## a-GaZnO (Ga:Zn = 5:1), Ga atom (with a share of the trapped electrons; neighbours O at 1.86, 1.87 and 1.91 Å; nearest metal Ga at 2.40 Å; 2.39 Å from the defect) at interstitial H (charge -1; as a hydroxyl; nearest metals Ga at 2.3 Å, Ga at 2.4 Å, Ga at 2.4 Å, Zn at 2.7 Å and Ga at 3.1 Å)
HSE06 on r2SCAN geometries results
remark: such values missed their lab check; a learned potential made the glass; metals trap two of the electrons; includes a lasting rearrangement of the glass
⁷¹Ga C_Q: -25.0 MHz
asymmetry parameter of the nuclear quadrupole interaction: 0.45

## amorphous In-Ga oxide (In:Ga = 1:5), Ga atom (bonded to 5 O at 1.92 to 1.96 Å), defect-free, quenched sample 7
r2SCAN meta-GGA results
remark: such values missed their lab check; a learned potential made the glass
⁷¹Ga C_Q: 18.7 MHz
asymmetry parameter of the nuclear quadrupole interaction: 0.69

## Ga2O3 in the amorphous state, Ga atom (bonded to 4 O; 3.67 Å from the defect) at interstitial H (charge +1; as a hydroxyl; nearest metals Ga at 2.4 Å, Ga at 2.7 Å, Ga at 3.1 Å, Ga at 3.3 Å and Ga at 3.3 Å)
r2SCAN meta-GGA results
remark: such values missed their lab check; a learned potential made the glass
⁷¹Ga C_Q: 13.0 MHz
asymmetry parameter of the nuclear quadrupole interaction: 0.27

## a-InGaO (In:Ga = 1:2), Ga atom (bonded to 5 O; 3.09 Å from the defect) at an O vacancy holding one H (charge -1; as H on metal; the missing O was bonded to 3 Ga; nearest metals Ga at 2.0 Å, Ga at 2.0 Å, Ga at 2.6 Å, In at 3.2 Å and Ga at 3.3 Å)
r2SCAN meta-GGA results
remark: such values missed their lab check; a learned potential made the glass; metals trap two of the electrons, and in HSE06 such forms are almost never as stable as charge +1
⁷¹Ga C_Q: 15.7 MHz
asymmetry parameter of the nuclear quadrupole interaction: 0.31